Calculated properties

* CH3CH adsorbate on the Al/Co-terminated CoAl(110) facet: rev-vdW-DF2 d(C_ads–Co_surf), shortest 1.84 Å, d(C_ads–Al_surf), shortest 2.48 Å, d(H_ads–Co_surf), shortest 1.55 Å, longest C-H bond length in the adsorbate 1.30 Å, d_C–C of the adsorbed species 1.51 Å
* monoclinic HfO2 of space group P21/c doped with Y (6.25% of cation sites) and Gd (6.25% of cation sites), compensated by vacancies on 3.12% of O sites, stress-free, one quasi-random Hf28Y2Gd2O62 cell: HSE06 (remark: not checked against measurements) pseudocubic lattice parameter, shortest axis 5.175 Å, median of the three pseudocubic lattice parameters 5.204 Å, pseudocubic long-axis length 5.331 Å
* neutral Pt atom interacting with a second neutral Pt atom in vacuum, lowest electronic state found, head-on collision, by centre-of-mass energy: scalar-relativistic MP2 (remark: not checked against measurements; lacks spin-orbit coupling, which matters here) minimum approach distance at an energy of 1 eV 1.856 Å, minimum approach distance at an energy of 3 eV 1.799 Å, minimum approach distance at an energy of 10 eV 1.672 Å, minimum approach distance at an energy of 30 eV 1.492 Å, minimum approach distance at an energy of 100 eV 1.252 Å
* amorphous indium gallium zinc oxide with an atomic ratio of In:Ga:Zn = 1:3:6, Zn atom (with a share of the trapped electrons; neighbours O at 1.99, 2.13 and 2.22 Å; nearest metal Zn at 2.51 Å; 2.69 Å from the defect) at interstitial H (charge -1; as a hydroxyl; nearest metals Zn at 2.5 Å, Zn at 2.6 Å, Zn at 2.7 Å, Ga at 2.8 Å and Ga at 2.8 Å): LAK on r2SCAN geometries (remark: such values missed their lab check; a learned potential made the glass; metals trap two of the electrons, and in HSE06 such forms are almost never as stable as charge +1) ⁶⁷Zn C_Q 29.0 MHz, electric field gradient asymmetry parameter 0.63
* 2H-tungsten diselenide, substitutional chromium on the tungsten site: r2SCAN+rVV10 unpaired-electron count n_unp at a net charge of -1 1, local magnetic moment on the Cr atom in charge state -1, within its PAW sphere 1.84 Bohr magnetons
* HF2⁻ attack with Si–N bond breaking at the Si(NH2)2-NH site of a Si(NH2)2NH(SiH2NH)2 ring cluster representing silicon nitride in aqueous medium, 3 further explicit waters, etchant at 1 mol/L, associative path: ωB97M-V/C-PCM//B3LYP-D4 (remark: this method missed its lab check; ωB97M-V's Si-N barriers are far below those from measured etch rates) ΔG‡ at 25 °C (maximum rise in G from the reactants or any prior minimum) 57.5 kJ mol⁻¹, common logarithm of the transition-state theory (TST) rate per bond per second in 1 molar etchant at 25 °C 2.7
* coincidence interface of Mo(001) with TiN(001), matched at 8:9 surface cells, rotated by 45°, TiN strained by -0.7% and -0.7%: RPBE (remark: the same calculation in r2SCAN missed its lab check; an idealized interface; a lower structure may exist) work of adhesion 1.66 J m⁻², work of separation for a clean split at the interface, with no atoms transferred between the faces 1.75 J m⁻²
* polar Pca2_1 Hf0.5Zr0.5O2(001) slab between the Ti faces of two TiN(111) electrodes shorted together, 8 cation planes thick, ordered alloy, rock-salt TiN strained to fit the film, abrupt single-domain model, polarization counted from cubic fluorite, polarized from bottom to top, with one O vacancy between cation planes 3 and 4 from the bottom, on a site that is threefold in the bulk, one per 79 Å², neutral cell, planes counted from the interface that the polarization points away from: r2SCAN+rVV10 (remark: not checked against measurements; the film became distorted at an interface) layer-resolved density of states at EF for cation layer 7 0.059 per eV per cation, layer-resolved density of states at EF for cation layer 8 0.32 per eV per cation
* diamond cubic silicon in Fd-3m, hydrogen in an interstitial position: r2SCAN with HSE06 band edges (remark: a further charge may be stable) highest stable charge state 1 e, lowest stable defect charge state -1 e
* HfZrO4 in Pc, Ga on Hf's site next to a vacancy of O, polar orthorhombic phase, Hf and Zr in alternate (001) planes, charge -1, on the O site with 2 Hf at 2.04 to 2.14 Å and 1 Zr at 2.17 Å, atom: Hf with 6 O at 2.01 to 2.24 Å, 2.2 Å from the defect: r2SCAN ΔSCF (remark: such values missed their lab check, which had only other elements; the frozen core may make Hf's shifts 10 to 20% too large) Hf 4f XPS chemical shift relative to the defect-free host -0.20 eV, initial-state contribution to the Hf 4f core-level shift relative to the perfect crystal -0.01 eV, final-state contribution to the Hf 4f core-level shift relative to the perfect crystal -0.19 eV
* alpha-quartz silica, substitutional beryllium on the silicon site, charge -1, spin 1/2, about C1 symmetry, nucleus: O with 1 Si at 1.61 Å and 1 Be at 1.65 Å, with the most spin: HSE06 ¹⁷O Fermi contact term -43.2 MHz, axial component of the ¹⁷O hyperfine tensor, (A∥ − A_iso)/2 -79.3 MHz, atomic spin population (Voronoi partitioning) 0.496 electrons, l = 0 projected spin population in the atom's PAW sphere 0.009 electrons, site-projected net spin of p character (PAW sphere) 0.414 electrons
* surface obtained by adsorbing 3.4 HBr per nm² on bare a-InGaZnO4, 1.16 nm² cell: HSE06//r2SCAN+rVV10 (remark: a rebuilt layer, which a real surface needn't reach; one patch of a glass that a learned potential made) vacuum potential energy step change from the unmodified surface, relative to the deep-slab potential -0.38 eV
* wurtzite aluminum nitride in P63mc, complex of substitutional oxygen on the nitrogen site and hydrogen in an interstitial position, charge 0, Cs symmetry: r²SCAN average distance between the defect H atom and 2 neighboring Al atoms 1.687 Å, average distance between the defect O atom and 2 neighboring Al atoms 1.872 Å, total spin magnetic moment 0 Bohr magnetons
* cubic CuTe2 (copper ditelluride) in Pa-3, r2SCAN structure: LAK areal ballistic conductance for transport normal to the (001) plane 0.369 ×10¹⁵ S/m², areal ballistic conductance for transport normal to the (110) plane 0.374 ×10¹⁵ S/m², areal ballistic conductance for transport normal to the (111) plane 0.381 ×10¹⁵ S/m²
* m-zirconia, complex of substitutional carbon on the oxygen site and hydrogen in an interstitial position, charge -1, on the O site with 4 Zr at 2.15 to 2.27 Å, atom: O with 4 Zr at 2.11 to 2.34 Å, 2.7 Å from the defect: PBEsol ΔSCF on r2SCAN geometries (remark: such values missed their lab check) O 1s binding energy shift with respect to the corresponding site in the pristine bulk -0.31 eV, O 1s binding energy minus its site-averaged value in the defect-free lattice -0.08 eV
* amorphous Al2O3 surface with an OH density of 7.2 nm⁻², reaction O-H* + Mo(NMe2)4 → O-Mo(NMe2)3* + HNMe2 (Mo(NMe2)4 = tetrakis(dimethylamido)molybdenum) at a full inhibitor layer of (dimethylamino)trimethylsilane (bound by SiMe3(NMe2) + H* → SiC3H9* + C2H7N; 2.7 per nm²), 1.11 nm² cell: optB88-vdW//r2SCAN+rVV10 (remark: not checked against measurements; one patch of a glass that a learned potential made; the slab has a lower form) apparent barrier (transition state vs. separated reactants) 1.62 eV, ΔE‡ (from the adsorbed state) 2.56 eV, transition-state destabilization by the inhibitor (positive if raised), inhibited minus uninhibited surface at their respective best sites 2.85 eV, adsorbed-product state energy with respect to the isolated reactants 1.09 eV, overall reaction energy, separated reactants to separated products 1.50 eV
* clean Ir(111) surface, C atom (bonded to 3 H and N; one of 4 alike) of intact adsorbed SiMe2(NMe2)2, coverage 0.98 per nm²: PBEsol ΔSCF on r2SCAN+rVV10 geometries (remark: not checked against measurements) C 1s core-electron binding energy shift (ΔCEBE) from C attached to 3 H and one N in an isolated SiMe2(NMe2)2 molecule after adding the work function of the surface without adsorbate 0.10 eV
* the gas-phase dissociative ionization e⁻ + (CH2SiCl2)2 → C2H4Cl3Si2⁺ (SMILES Cl[Si]1C[Si](Cl)(Cl)C1) (rearranged) + Cl + 2 e⁻, parent molecule: 1,1,3,3-tetrachloro-1,3-disilacyclobutane: PBE0-D3(BJ)//ωB97X-D3(BJ) (remark: not checked against measurements) 0 K thermochemical limit for the reaction 11.86 eV
* EtSH adsorbed on bare Si0.5Ge0.5(100), with buckled dimers (p(2×2)), coverage 0.82 per nm², intact: RPBE-D3//r2SCAN+rVV10 (remark: the same calculation in r2SCAN+rVV10 missed its lab check; one random arrangement of the alloy) E_slab+ads − E_slab − E_ads,free -1.10 eV
* cluster of 5 Al atoms on Rh(111), unreacted with the surface: RPBE (remark: the same calculation in r2SCAN+rVV10 missed its lab check; a larger cell may hold a lower, longer shape) energy of the heaped or upright form less the flat-lying form 1.69 eV
* second transition state in the aqueous cleavage of the Si-Si bond of SiH2(OH)-SiH3 (a cluster model of silicon) by F⁻, 3 further explicit waters, etchant at 1 mol/L, associative path; at this point: Si-Si breaks: ωB97M-V/SMD//B3LYP-D4 WBI(Si–Si_leaving) 0.28, IAO partial charge of the central Si 1.35 e, leaving-silicon IAO charge -0.22 e
* amorphous indium gallium zinc oxide with an atomic ratio of In:Ga:Zn = 2:1:2, Zn atom (bonded to 5 O; to 4 O without the defect; 3.10 Å from the defect) at an O vacancy holding two H (charge +2; as one H on metal and a hydroxyl; the missing O was bonded to 1 In, 1 Ga and 2 Zn; nearest metals Zn at 1.8 Å, Zn at 2.0 Å, Ga at 2.2 Å, In at 2.9 Å and Zn at 3.3 Å): r²SCAN (remark: not checked against measurements; a learned potential made the glass; without the cell's charged background, about 0.2 eV higher per unit of positive charge; with the core hole its sign may differ) Zn 1s binding energy shift without final-state effects, relative to the Zn average in the defect-free film 0.01 eV, initial-state Zn 1s core-level binding energy shift relative to the same atom in the defect-free structure 0.07 eV
* Al5W in P6322, Al vacancy, the 2d Al site: PBEsol + defect scattering theory (remark: not checked against measurements; only the initial slope, as a whole at.% may add far less) Δρ0,avg/c in the dilute limit 16.7 μΩ cm per at.%
* one Ti atom on defect-free freestanding single-layer 1H-WSe2: r2SCAN+rVV10 (remark: not checked against measurements; a trap on the path costs more to leave; the highest hop lies on one face, not in the crossing; assumes that the spin changes freely) Eb for penetration through the sheet, from the landing site 0.75 eV